{"formula": "CsKSF6", "sg": "P312, trigonal", "xc": "HSE", "strong-absorption onset (α = 10 μm⁻¹) [eV]": 5.363, "reflectance R at λ = 589 nm [%]": 4.051, "refractive index at 589 nm": 1.504, "extinction coefficient κ (λ = 589 nm)": 0.000, "refractive index at 193 nm": 0.891, "extinction coefficient κ (λ = 193 nm)": 0.004}